LAK on r2SCAN geometries gives a Zn atom (bonded to 4 O at 1.93 to 2.15 Å) in InGaZnO4 (amorphous) (non-defective cell, melt-quench realization 2) (remark: such values missed their lab check; a learned potential made the glass; the sign means little, as η is near 1) a ⁶⁷Zn NMR quadrupolar coupling parameter C_Q of -24.1 MHz.